formula; symmetry; case; theory; remark; result
CrFeTe2; P-3m1; (11-20) surface, 6.0 Å film; LDA; -; net spin moment 1.2 μ_B/atom
fergusonite YNbO4; -; (010) slab, 5.5 Å slab; r2SCAN; -; specific surface energy 1.3 J m⁻²
zinc-blende CdTe; F-43m; point defect Ag(Cd), 1 of 16 replaced; PBE; doubtful: it includes the strain energy of another functional's geometry; substitution energy E_sub 1.4 eV
monoclinic LiYO2; P21/c; (010) surface, 6.1 Å film; SevenNet-0 (machine-learned potential); -; specific surface energy 1.2 J m⁻²
HgZn4As3; P4/mmm; -; r²SCAN+rVV10; -; density of electronic states g(E) within roughly 0.4 eV on either side of the Fermi level 0.268 states/eV per atom
rhombohedral BiSbTe2Se; R3m; -; LDA; -; "elastic stiffness constant C33 58.40 GPa; elastic stiffness constant C44 38.23 GPa; highest Γ-point phonon frequency of the simulation cell 171.1 cm⁻¹; Poisson's ratio from the Hill-averaged bulk and shear moduli 0.248"
orthorhombic ordered PtGe0.5Si0.5; Pmc21; (010) slab, 12.0 Å slab; rev-vdW-DF2; -; density of electronic states g(E) within roughly 0.2 eV on either side of the Fermi level 0.486 states/eV per atom
tetragonal PdAgCu2; P4/mmm; neutral point defect V(Cu), 32-atom simulation cell; PBE; -; density of electronic states g(E) within roughly 0.4 eV on either side of the Fermi level 0.313 states/eV per atom
trigonal ordered Sn0.25Ge0.75; P3m1; (11-20) slab, hydrogen-terminated film, 8.3 Å thick; PBEsol; -; ionisation energy 4.6 eV
cubic Li3BaGaTe4; P-43m; neutral point defect V(Li), 36-atom simulation cell; PBE+D3; -; "calculated largest energy gap near the Fermi level 0.896 eV; calculated highest occupied to lowest unoccupied eigenvalue gap 0.000 eV"
monoclinic Pb5Sn2S4Se3; C2; -; HSE03; doubtful: the step to a band edge, which was taken from another method's bands, may not hold here; calculated highest occupied to lowest unoccupied eigenvalue gap 0.000 eV
tetragonal NbRu2Al; P4/mmm; neutral point defect V(Ru), 32-atom simulation cell; WC; -; density of electronic states g(E) within roughly 0.4 eV on either side of the Fermi level 0.377 states/eV per atom
HfZrSeS3O2; -; 2D slab, biaxial strain ε_∥ = -2%; RPBE; -; "calculated largest energy gap near the Fermi level 0.982 eV; calculated highest occupied to lowest unoccupied eigenvalue gap 0.982 eV"
Ag3Ir; Pm-3m; -; r2SCAN; doubtful: it includes the strain energy of another functional's geometry; formation energy from the elements 0.4 eV per atom
monoclinic LuNbO4; P2/c; -; PBE; -; mean atomic volume 12 A^3/atom
trigonal Al3P2As; P3m1; (11-20) slab, 7.8 Å slab; PBE+D3(BJ); -; electron affinity χ 4.3 eV